Compound, Symmetry, Functional, Magnetic moment per atom [Bohr magnetons per atom]
AlGaCs2H6, C2/m, DFT-r2SCAN, 0.0